Computed values

[HSE06 (partly with r2SCAN force constants) + T-matrix and Boltzmann transport] 4H-SiC, ruthenium replacing carbon (Ru(C)), polytype 4H, quasicubic carbon lattice site, 1×10^20 charge-neutral defects per cm³ (remark: the same calculation in r2SCAN missed its lab check; from a small supercell, whose images affect the defect strongly; rough, as it relaxed to another structure than r2SCAN's; that move may be an artifact of one k-point): lattice thermal conductivity at 300 K (perpendicular to c) = 147 W/(m K), lattice thermal conductivity at 300 K (along c) = 131 W/(m K)